First-principles data

Compound; System; Method; Remark; Thermodynamic transition level ε(+2/0) relative to the valence band maximum of amorphous InGaZnO4 [eV]
interstitial Zn near the interface of amorphous SiO2 on amorphous InGaZnO4 (model 2); distance to interface 1 = 0.7 Å, in a-SiO2, CN(O) = 4 at q = +2, CN(O) = 4 at q = 0; TASK; "one site in one model; includes a wider rearrangement of the stack; the same calculation in HSE06 missed its lab check"; 1.95